Simulation summary

crystal	system	theory	remark	result
(0001)-oriented β-Si3N4 with surface concentrations of 6.0 × 10¹⁴ NH2/cm² and 6.0 × 10¹⁴ NH/cm²	C atom (in C6H19HfN4; bonded to 3 H and N; one of 2 alike) of the adsorbed product of the step N-Hf(NEtMe)3* + N2H4 → N-Hf(NEtMe)2(NHNH2)* + HNEtMe (earlier: Hf(NEtMe)4 binds at N-H and loses NEtMe as HNEtMe), coverage 0.67 per nm²	HSE06 ΔSCF on r2SCAN+rVV10 geometries	its lab check passed, but had no case like this; the product may have lower forms	core-level C 1s binding energy (from the vacuum level of the adsorbate-free surface, calibrated to one measured line) 289.36 eV
clean (110) surface of tungsten	C atom (in C6H15O3Si; bonded to 2 H, O and C; C-O 1.44 Å, C-C 1.51 Å; one of 2 alike) of reacted Si(OEt)4 (split into C6H15O3Si (on W) and C2H5O (on W)), coverage 0.88 per nm²	r2SCAN on r2SCAN+rVV10 geometries	other products may be lower	Bader charge of C (ground state) 0.45 e; Bader charge of C (with the core hole, counting its charge) -0.60 e; adsorbate's gain of Bader electrons with the core hole (which overstates the charge transfer) 0.54
a-GaZnO (Ga:Zn = 1:5)	Zn atom (neighbours O at 1.84, 1.85 and 1.93 Å; nearest metal Zn at 2.78 Å; 4.46 Å from the defect) at an O vacancy (charge +1; the missing O was bonded to 5 Zn; nearest metals Zn at 2.2 Å, Zn at 2.2 Å, Zn at 2.3 Å, Zn at 2.4 Å and Zn at 2.7 Å)	HSE06 on r2SCAN geometries	a learned potential made the glass; it may ionize in a larger cell; this form is never the stable one in HSE06	net s spin on the atom (in its PAW sphere) 0.003 electrons; net p spin on the atom (in its PAW sphere) 0.003 electrons; net d spin on the atom (in its PAW sphere) 0.002 electrons
InGaZnO4 in the amorphous phase	Zn atom (bonded to 4 O; 3.46 Å from the defect) at interstitial H (charge +1; as a hydroxyl; nearest metals Zn at 2.4 Å, In at 2.7 Å, In at 2.9 Å, Zn at 2.9 Å and In at 2.9 Å)	r2SCAN	not checked against measurements; a learned potential made the glass; includes a lasting rearrangement of the glass; without the cell's charged background, about 0.2 eV higher per unit of positive charge; with the core hole its sign may differ	initial-state Zn 1s binding-energy shift (relative to its element's mean in the defect-free film) -0.29 eV; initial-state Zn 1s binding-energy shift (relative to the same atom without the defect) -0.22 eV